Simulation summary

Calculations on a surface Si atom (bonded to 3 Co and Si, and to O of the adsorbate; level with the adsorbate-free surface's top heavy atom) beside reacted H2O2 (split into OH (on Si) and OH (on Co and Si)) on adsorbate-free (111) surface of CoSi2 with Si/Co/Si as its top three atomic layers (surface coverage 0.91 nm⁻²) with r2SCAN+rVV10 (remark: other products may be lower) yield a minimum Si–Co bond length of 2.22 Å, a d_max(Si–Co) of 2.36 Å, a Si–Si bond length of 2.59 Å and a d(Si–O_ads) of 1.70 Å.